DFT results

When Hf2TiO6 (No. 136) is calculated with r2SCAN, the formation energy per atom is -3.59 eV/atom.
We ran r2SCAN+rVV10 on Cs3As2Cl9 (No. 164) and found that its formation energy per atom is -1.61 eV/atom.
When CaCoN3 (C2/m) is calculated with r2SCAN, the formation energy per atom is -0.40 eV/atom.
We ran r2SCAN on MgTeO4 (No. 13) and found that its formation energy per atom is -1.77 eV/atom.
When NaFePO4 (Pnma) is calculated with r2SCAN+U, the formation energy per atom is -2.31 eV/atom.
We ran r2SCAN+rVV10 on In4Se3S2 (C2/m) and found that its formation energy per atom is -0.65 eV/atom.
When w-BN (P63mc) is calculated with r2SCAN, the formation energy per atom is -1.30 eV/atom. Measurements on it find a formation enthalpy of -262 kJ/mol (w-BN (wurtzitic), 298 K, derived from measured w-BN to h-BN transformation enthalpy, differential scanning calorimetry).
We ran r2SCAN on Na2CrO4 (No. 63) and found that its formation energy per atom is -2.06 eV/atom. When it is measured, the formation enthalpy is -1342.2 kJ/mol (298 K).
When Sr3PtO6 (No. 148) is calculated with r2SCAN, the formation energy per atom is -2.05 eV/atom.
When GdPdSb2 (No. 129) is calculated with r2SCAN, the formation energy per atom is -0.87 eV/atom.
When LaBi5O9 (No. 8) is calculated with r2SCAN+rVV10, the formation energy per atom is -1.69 eV/atom.
When Na2CN2 (No. 12) is calculated with r2SCAN, the formation energy per atom is -0.58 eV/atom.
We ran r2SCAN on Mg2TaN3 (No. 15) and found that its formation energy per atom is -1.32 eV/atom.
We ran r2SCAN on Zn2VO3(PO4) (No. 8) and found that its formation energy per atom is -2.21 eV/atom.
We ran r2SCAN on Ba2Ta2O7 (No. 63) and found that its formation energy per atom is -3.29 eV/atom.
We ran r2SCAN+U on Al3CrO6 (No. 7) and found that its formation energy per atom is -3.12 eV/atom.
When RbCr3O8 (No. 12) is calculated with r2SCAN+U, the formation energy per atom is -1.96 eV/atom.
When LaBSe3 (Pna21) is calculated with r2SCAN, the formation energy per atom is -1.27 eV/atom.
When MgCoCr4O8 (I-4m2) is calculated with r2SCAN+U, the formation energy per atom is -2.38 eV/atom.
When AgIr(SO4)2 (No. 12) is calculated with r2SCAN, the formation energy per atom is -1.08 eV/atom.
When Ag2RhF6 (P42/mnm) is calculated with r2SCAN, the formation energy per atom is -1.54 eV/atom.
When SrAl2Se2S2 (Cccm) is calculated with r2SCAN+rVV10, the formation energy per atom is -1.58 eV/atom.
We ran r2SCAN+rVV10 on MgZnSe2 (P3m1) and found that its formation energy per atom is -1.12 eV/atom.
We ran r2SCAN on CrSiAsO (P4/nmm) and found that its formation energy per atom is -0.66 eV/atom.